DFT results

## LiEuO2 (Pnma), at 300 K
r2SCAN results
frequency ω at which the normalized cumulative κL of 100 nm grains reaches 50%: 69 cm⁻¹
frequency ω at which the normalized cumulative κL of 100 nm grains reaches 90%: 179 cm⁻¹

## 2H-copper scandium oxide, holes
HSE06+SOC results
Seebeck coefficient α for a doping density of 1e+18/cm³ at 300 K: 791 uV/K
Seebeck coefficient α for a doping density of 1e+19/cm³ at 300 K: 593 uV/K
Seebeck coefficient α for a doping density of 1e+20/cm³ at 300 K: 394 uV/K
Seebeck coefficient α for a doping density of 1e+21/cm³ at 300 K: 199 uV/K

## Ga2TeSe2 (Cc)
r2SCAN+rVV10 results
remark: without LO-TO splitting
top zone-centre optical mode: 281 cm⁻¹

## GeIr2Se5 (P2/m), holes
r2SCAN+SOC results
remark: The undoped crystal's own electrons and holes change the coefficient by 10 μV/K or more up to 10¹⁸ per cm³ at 600 K and up to 10¹⁹ at 900 K, and the second set's often at heavier doping and lower temperature too. Those values, of which some even have their sign reversed, hang on the gap, and on giving electrons and holes the same relaxation time. r2SCAN usually makes a gap too narrow. HSE06 gives these bands a gap of 1.30 eV
maximum S²σ/τ at 300 K: 15 ×10¹⁰ W/(m K² s)
maximum S²σ/τ at 600 K: 21 ×10¹⁰ W/(m K² s)
maximum S²σ/τ at 900 K: 27 ×10¹⁰ W/(m K² s)

## Rb3HSe2O8 (C2/c), electrons
HSE06+SOC results
Seebeck coefficient α for a doping density of 1e+18/cm³ at 300 K: -411 uV/K
Seebeck coefficient α for a doping density of 1e+19/cm³ at 300 K: -219 uV/K
Seebeck coefficient α for a doping density of 1e+20/cm³ at 300 K: -73 uV/K

## Fe6O7F5 (C2), at 600 K
r2SCAN+U results
50% thermal conductivity accumulation frequency: 80 cm⁻¹
90% thermal conductivity accumulation frequency: 242 cm⁻¹

## PN2H (P2/c)
r2SCAN results
static εr: 9

## NaCl-type thulium antimonide, holes
HSE06 results
Seebeck coefficient α for a doping density of 1e+18/cm³ at 300 K: -5 uV/K
Seebeck coefficient α for a doping density of 1e+19/cm³ at 300 K: -5 uV/K
Seebeck coefficient α for a doping density of 1e+20/cm³ at 300 K: -4 uV/K
Seebeck coefficient α for a doping density of 1e+21/cm³ at 300 K: 4 uV/K